PBEsol gives CaSnSe2 [P4/mmm] (remark: doubtful) an enthalpy of mixing ΔH_mix from the Fm-3m end members SnSe and CaSe of -4.884 meV per atom.
r²SCAN predicts that CaSe4Sn3 [No. 221] (remark: doubtful) has an enthalpy of mixing ΔH_mix from the Fm-3m end members SnSe and CaSe of -1.494 meV per atom.